With MACE-MPA-0 (machine-learned potential), we obtain for tin(IV) sulfide (SnS2) (#136) (remark: doubtful: it includes the strain energy of another functional's geometry) an energy relative to the I4/m structure of 109.4 meV/atom.

Calculations on niobium(V) chloride (NbCl5) (#14) with r2SCAN+D3(BJ)-ATM yield an energy relative to the I4/m structure of -52.35 meV/atom.